Calculated properties

- La4O12Ti3 (space group R-3), +2.25% biaxial strain in the (0001) plane, other dimensions held: PET-OMAD-S (machine-learned potential) E_strained − E_unstrained 12.82 meV per atom, half-trace of the in-plane stress tensor (compression negative) 6.764 GPa
- GeSi7C2 (space group R3m), -2% biaxial strain in the (0001) plane: OFR2 N(E) within ~0.2 eV of EF 0.108 states/eV per atom, E_strained − E_unstrained 9.398 meV per atom, half-trace of the in-plane stress tensor (compression negative) -4.028 GPa
- Sr2BiSbO6 (space group R-3): GGA-PBEsol (remark: without LO-TO splitting) top zone-centre optical mode 655 cm^-1
- NiSn4 (space group I4/mmm), -2.4% biaxial strain in the (001) plane: r²SCAN cell volume per atom 23 Å^3/atom